Simulation summary

We ran binary-encounter-Bethe (BEB) theory on Hartree-Fock orbitals with an ωB97M-V threshold on gaseous Cr(CO)4(PMe3) (name: tetracarbonyl(trimethylphosphine)chromium) (remark: not checked against measurements; its ionization threshold is unsure) and found that its electron-impact ionization rate constant (Maxwellian EEDF, T_e = 2 eV) is 8.3e-16 m³/s, its electron-impact ionization rate constant (Maxwellian EEDF, T_e = 3 eV) is 5e-15 m³/s, its electron-impact ionization rate constant (Maxwellian EEDF, T_e = 5 eV) is 2.9e-14 m³/s and its electron-impact ionization rate constant (Maxwellian EEDF, T_e = 10 eV) is 1.5e-13 m³/s. When gaseous Mo(CO)4(py) (name: tetracarbonyl(pyridine)molybdenum) is calculated with binary-encounter-Bethe (BEB) theory on Hartree-Fock orbitals with an ωB97M-V threshold (remark: not checked against measurements), the electron-impact ionization rate constant (Maxwellian EEDF, T_e = 2 eV) is 1.5e-15 m³/s, the electron-impact ionization rate constant (Maxwellian EEDF, T_e = 3 eV) is 8.2e-15 m³/s, the electron-impact ionization rate constant (Maxwellian EEDF, T_e = 5 eV) is 4e-14 m³/s and the electron-impact ionization rate constant (Maxwellian EEDF, T_e = 10 eV) is 1.9e-13 m³/s.